Computed values

third intermediate in the aqueous oxidation of the Ge-Si bond of GeH(OH)2-SiH3 (a cluster model of SiGe) by H2O2 with HF, 3 further explicit waters, etchant at 1 mol/L, its parts already together, multistep oxidation; at this point: with the bond broken and nothing in its place / B3LYP-D4/C-PCM / Ge(central)–Si(leaving) bond length: 5.971 Å
the third transition state in the aqueous cleavage of the Ge-Si bond of GeH2(OH)-SiH3 (a cluster model of SiGe) by F⁻ with NH4⁺, 3 further explicit waters, etchant at 1 mol/L, its parts already together, associative path; at this point: H transfer / B3LYP-D4/C-PCM / Ge(central)–Si(leaving) bond length: 4.168 Å / absolute value of the imaginary frequency: 937 cm⁻¹